First-principles data

* β-Si3N4 (P63/m), Mg on Si's site, charge 0, spin 1, about Cs symmetry, nucleus: N with 2 Si at 1.73 to 1.74 Å and 1 Mg at 1.98 Å, with the most spin: hybrid DFT (HSE06) ¹⁴N principal hyperfine coupling constant (smallest in magnitude) -5.68 MHz, ¹⁴N HFC principal value A<sub>ii</sub> (second largest in magnitude) -6.25 MHz, A(¹⁴N) principal value (largest in magnitude) 47.0 MHz, core-polarization contribution to the ¹⁴N isotropic hyperfine coupling constant -17.6 MHz